DFT results

| crystal | space group | case | method | remark | result |
|---|---|---|---|---|---|
| β-Si3N4(0001) with 6.0 surface NH2 and 6.0 surface NH species per square nanometre | - | reaction N-Zr(NMe2)3* + NH3 → N-Zr(NH2)(NMe2)2* + HNMe2 (co-reactant's ligand exchange; following N-H* + Zr(NMe2)4 → N-Zr(NMe2)3* + HNMe2; the grafted Zr is bonded to one NH and one NH2 of the surface), 1.50 nm² surface cell | ωB97M-V//r²SCAN+rVV10 with a CCSD(T) cluster correction | r2SCAN+rVV10 missed its lab check on barriers; the saddle covers only part of the step | E_a from the adsorbed state 1.11 eV; ΔE_TS with reactants at infinite separation as reference 0.47 eV; backward barrier from the adsorbed products 0.88 eV |
| the reaction CH2OH* → HCHO* + H* on Si-terminated tetragonal MoSi2(112) | - | - | harmonic transition-state theory on rev-vdW-DF2 | this method missed its lab check on barriers | log10 k_f(200 °C) in s⁻¹ 3.3; log10 k_f(300 °C) in s⁻¹ 4.7; log10 k_f(400 °C) in s⁻¹ 5.8; log10 of the backward rate constant in site⁻¹ s⁻¹ at 300 °C and unit coverages -0.4 |
| Rh2Si | Pnma | vacancy on the silicon sublattice (V_Si) | PBEsol + dilute-defect thermodynamics | not checked against measurements | low-T effective defect formation energy, E_f^eff, for the on-stoichiometry crystal 1.76 eV |
| a-In–Ga–Zn–O with cation ratio In:Ga:Zn = 10:1:1 | - | In atom (bonded to 6 O; to 5 O without the defect; 3.74 Å from the defect) at an O vacancy (charge +2; the missing O was bonded to 4 In; nearest metals In at 2.1 Å, In at 2.3 Å, In at 2.7 Å, In at 2.9 Å and In at 3.2 Å) | HSE06 on r²SCAN geometries | such values missed their lab check, which had only other elements; a learned potential made the glass | ¹¹⁵In quadrupolar coupling constant C_Q -334 MHz |